We ran r2SCAN on orthorhombic Sn3Si2CGe4 [Imm2] (remark: doubtful: it includes the strain energy of another functional's geometry) and found that its energy of mixing ΔE_mix (reference states: Si5CGe4 and Sn5CGe4, both in space group Imm2) is -22.07 meV per atom.

When orthorhombic Sn4SiCGe4 [Imm2] is calculated with PBEsol (remark: doubtful: the cell and its end members may not have kept one structure), the energy of mixing ΔE_mix (reference states: Si5CGe4 and Sn5CGe4, both in space group Imm2) is 69.81 meV per atom.